Ta3NbW2Ru2 [Pmm2], neutral Ru vacancy, 32-atom cell | HSE06 | mean density of states in a window of roughly ±0.4 eV centred on E$_F$: 0.363 states/eV per atom
Cs7KCd4Pb4 [Cm], middle pair | HSE06 | unit cell dimension a: 17.98 angstrom | b-axis lattice constant: 14.16 angstrom | lattice parameter c: 12.09 angstrom | d$_{min}$(K–K): 4.880 angstrom
calcite-type ferric borate [R-3c, #167] | mTASK | largest local magnetic moment (spin contribution): 4.319 μB; vs lab value: ordered moment = 4.7 μB (for Fe, 77 K)
Ba3Ga3Si2NbO14 [P321], H substituting for O (site 1 of 3), 7.14% H | LDA (remark: doubtful) | total spin magnetic moment of the cell: 0.056 μB | largest local magnetic moment (spin contribution): 0.042 μB
γ-Nb4N3 [I4/mmm] | MS-B86bl | mean density of states in a window of roughly ±0.4 eV centred on E$_F$: 0.392 states/eV per atom
trigonal Hf$_3$W$_3$C$_4$Si$_2$ [P3m1, #156] | r²SCAN | mean density of states in a window of roughly ±0.4 eV centred on E$_F$: 0.400 states/eV per atom
orthorhombic Y$_5$SbBi$_4$ [Immm, #71], (100) facet, 4.4 Å film | r²SCAN | ionization potential (IP): 4.4 eV
rhombohedral ordered ZrW$_{0.5}$Mo$_{1.5}$ [R-3m, #166], neutral Vac$_\text{Zr}$ defect, 24-atom cell | vdW-DF3-opt1 | mean density of states in a window of roughly ±0.4 eV centred on E$_F$: 0.848 states/eV per atom
cubic K$_4$MnCl$_6$ (potassium hexachloromanganate(II)) [Im-3m, #229] | r²SCAN | unit cell dimension a: 8.882 angstrom
monoclinic Li$_2$ThTl$_2$S$_4$ [C2/m, #12], Sb$_\text{S}$ defect (next to 1 Li), 1 in 16 | PBEsol (remark: doubtful: the moment doesn't fit the electron count, so bands are partly filled on this k-mesh) | total spin magnetic moment of the cell: 0.778 μB | largest local magnetic moment (spin contribution): 0.220 μB
monoclinic ordered Hf$_{0.75}$Ti$_{0.25}$S$_{1.75}$Se$_{0.25}$ [Cm, #8], neutral Vac$_\text{S}$ defect (site 6 of 7), 36-atom cell, from the pure elements | rVV10 | formation energy: 3.1 eV
monoclinic Au$_3$Ag$_8$ [C2/m, #12], (100) facet, 13.1 Å film | HSE06 | mean density of states in a window of roughly ±0.2 eV centred on E$_F$: 0.246 states/eV per atom
trigonal HfPd$_2$Te$_6$ [P-3m1, #164], I$_\text{Te}$ defect (site 2 of 3), 1 in 24 | BEEF-vdW | mean density of states in a window of roughly ±0.4 eV centred on E$_F$: 0.507 states/eV per atom
tetragonal RbNaS [P4/nmm, #129], (100) facet, 7.0 Å film | TASK (remark: doubtful: the result may have an error that comes from the set-up or the analysis) | calculated bandgap: 3.3 eV
rhombohedral Hf$_3$N$_4$ (hafnium(IV) nitride) [R-3m, #166], (11-20) facet, 5.1 Å film | HSE06 | nearest-neighbor distance averaged over all atoms: 2.066 angstrom | film thickness measured between the outermost atomic centers: 3.816 angstrom | shortest nearest-neighbor distance: 1.971 angstrom
monoclinic InBr$_3$ (indium(III) bromide) [C2/m, #12], 2D sheet, 3 layers | PBEsol+D3 | conduction band minimum below the vacuum level: 4.5 eV
cubic Zn$_4$P$_6$N$_{12}$O [I-43m, #217], Ga$_\text{Zn}$ defect, 1 in 8 | PBEsol | total spin magnetic moment of the cell: 1 μB | largest local magnetic moment (spin contribution): 0.173 μB
orthorhombic Mg$_5$InY$_8$Ga$_2$ [Cmmm, #65], close pair | PBEsol | mean density of states in a window of roughly ±0.4 eV centred on E$_F$: 0.840 states/eV per atom | pair association energy (negative favors association): 0.121 eV
Au2Cu [P-62m], (10-10) surface, 13.0 Å film | HSE06 | calculated bandgap: 0.0 eV
cubic Sc$_3$SiC [Pm-3m, #221] | r²SCAN | mean density of states in a window of roughly ±0.4 eV centred on E$_F$: 0.423 states/eV per atom
TlCdSbBr6 [P312], (11-20) surface, 14.3 Å film | r²SCAN | surface energy γ: 0.1 J/m^2
Ti2CGe [R-3m], neutral C interstitial, 28-atom cell, from the pure elements | HSE06 (remark: doubtful: it includes the strain energy of another functional's geometry) | formation energy: 1.5 eV
monoclinic ordered WS$_{0.25}$Te$_{1.75}$ [Cm, #8], neutral Te$_\text{W}$ defect (site 3 of 4), 24-atom cell | MVS | calculated occupied-unoccupied gap: 0.037 eV
monoclinic Na$_2$PuCl$_6$ [C2/m, #12] | r²SCAN | total magnetic moment per atom: 0.4 μB/atom